DFT results

Calculations on Na2ClF (space group No. 123) with PBE yield a calculated bandgap of 5.1 eV.
With PBE, we obtain for arsenic replacing germanium (site 6 of 7) in Ge7Si5 (space group No. 156) (3.57% As-doped) a lattice parameter a of 3.977 angstrom, a cell length c of 19.65 angstrom, a mean distance between the dopant and its 4 nearest neighbours of 2.503 angstrom and a lattice volume change on a per-atom basis of 0.314 %.
With CHGNet 0.3.0+D3(BJ) (machine-learned potential), we obtain for LiAgTe (space group No. 216) a volume of 23 Å³ per atom.
With PBEsol, we obtain for a (001) film of caesium iodide (approx. thickness 8 Å, K instead of the outermost Cs) an E_vac − E_CBM of 2.0 eV.